{"formula": "gaseous TiOF", "case": "name: fluorooxotitanium", "xc": "binary-encounter-Bethe (BEB) theory on G0W0 levels//ωB97X-D3(BJ)", "remark": "not checked against measurements", "total electron impact ionisation cross-section at 70 eV [Å²]": 6.87, "total electron impact ionisation cross-section at 100 eV [Å²]": 7.07, "total electron impact ionisation cross-section at 200 eV [Å²]": 6.17, "total electron impact ionisation cross-section at 500 eV [Å²]": 3.94, "total electron impact ionisation cross-section at 1000 eV [Å²]": 2.47}
{"formula": "rhombohedral lanthanum aluminium oxide", "case": "Si at the Al position adjacent to an O vacancy, charge +1, atom: O with 1 Si at 1.83 Å, 1 Al at 1.99 Å and 4 La at 2.58 to 2.80 Å, 1.8 Å from the defect", "xc": "PBEsol ΔSCF on r2SCAN geometries", "remark": "such values missed their lab check", "O 1s binding energy shift with respect to the pristine bulk [eV]": 0.39}
{"formula": "tetragonal niobium trialuminide (NbAl₃)", "sg": "I4/mmm", "case": "Cl interstitial, most stable configuration, Cl chemical potential from HCl (reactant) and H₂ (product)", "xc": "r2SCAN+rVV10 on rescaled r2SCAN geometries", "remark": "not checked against measurements", "E_sol (no ZPE) [eV]": 6.01, "ZPE-corrected solution energy (ZPE from r2SCAN) [eV]": 6.02}
{"formula": "reaction Hf(CH3O)(MeCp)2(NH3)* → Hf(CH3O)(MeCp)2(NH2)* + H* on Hf/N-terminated HfN(100)", "xc": "rev-vdW-DF2", "remark": "this method puts whole depositions too far uphill", "reaction energy at infinite separation of the adsorbed species [eV]": -1.66}
{"formula": "gaseous NbF5(PMe3)", "case": "name: pentafluoro(trimethylphosphine)niobium", "xc": "binary-encounter-Bethe (BEB) theory on G0W0 levels//ωB97X-D3(BJ)", "remark": "not checked against measurements", "total electron impact ionisation cross-section at 12 eV [Å²]": 0.190, "total electron impact ionisation cross-section at 15 eV [Å²]": 1.02, "total electron impact ionisation cross-section at 20 eV [Å²]": 5.29, "total electron impact ionisation cross-section at 30 eV [Å²]": 12.4, "total electron impact ionisation cross-section at 50 eV [Å²]": 19.2, "total electron impact ionisation cross-section at 70 eV [Å²]": 21.4}
{"formula": "an extra Ir atom in amorphous Na2Si2O5", "case": "charge -1, mean over cells' lowest sites", "xc": "r²SCAN", "remark": "this method missed its lab check; a learned potential made the glass", "nearest-neighbor distance of Ir [Å]": 2.00}
{"formula": "Pca2₁ ZrO₂ with 3.12% Sc on cation sites and 1.56% H on anion sites", "case": "stress-free, single Zr₃₁ScO₆₃H special quasirandom structure, lowest-barrier path found without constraints for polarization reversal in 32 formula units", "xc": "GGA-PBEsol", "remark": "not checked against measurements; its saddle is one of uniform reversal", "ferroelectric switching energy barrier [meV per formula unit]": 40.0}
{"formula": "[RuO(C₂O₄)(H₂O)₃](aq)", "case": "octahedral, triplet, ligand bound by 2 carboxyl O; ligand, in any protonation state: oxalate", "xc": "B3LYP-D4/C-PCM with 12 explicit outer waters", "dav(Ru–O_carboxyl) [Å]": 2.033, "Ru–oxo bond length (avg.) [Å]": 1.763, "mean Ru–O(H2O) bond length [Å]": 2.109, "number of hydrogen bonds donated to outer-sphere water molecules": 6, "H-bond count with outer waters (solute as acceptor)": 5}